Crystal & Space group & System & Method & Result \\
\hline
SrLaNb₂O₆ & I-42m, tetragonal & - & PBEsol & V/N 12.9 Å^3/atom \\
La₂PdZnAs₂O₂ & P-4m2, tetragonal & +1.6% biaxial strain in the (110) plane & r2SCAN & electronic DOS in a window of about ±0.2 eV centered on the Fermi energy 0.451 states/eV per atom; energy relative to the unstrained structure 3.783 meV per atom; average of the two in-plane principal stresses (tension taken as positive) 1.968 GPa \\
Si₇C & P-4m2, tetragonal & - & SevenNet-l3i5 (machine-learned potential) & V/N 17.7 Å^3/atom \\
MgNiO₂ & Pmmm, orthorhombic & -3% uniaxial strain along [001] & TASK & computed band-gap energy 2.17 eV \\